Simulation summary

formula	system	theory	remark	result
Ga dangling bond with three N back-bonds plus an added F atom near the interface between HfO2 and GaN(0001)	interface 1 (HfO2 on Ga-polar GaN(0001)), 0.7 Å into the GaN	r²SCAN	one site in one model; the site was built around H, so may be tight; a lower structure may be missing; the passivant also bonds to other atoms; not checked against measurements	F binding energy, E_F at the valence band top of GaN, reference interstitial F 5.1 Å into GaN, positive when bound 3.98 eV; binding energy of F (positive for bound) referenced to the F interstitial 5.1 Å deep in GaN, E_F at midgap of GaN 3.98 eV; E_bind(F) w.r.t. F_i 5.1 Å into GaN, positive if bound, E_F at CBM(GaN) 3.80 eV
N vacancy with added F near the Al2O3/GaN(0001) interface	interface 2 (Al2O3 on N-polar GaN(000-1)), 0.9 Å into the GaN	HSE	one site in one model; not checked against measurements	binding energy of F (positive for bound) referenced to the F interstitial 5.1 Å deep in GaN, E_F at midgap of GaN 5.08 eV; E_bind(F) w.r.t. F_i 5.1 Å into GaN, positive if bound, E_F at CBM(GaN) 2.84 eV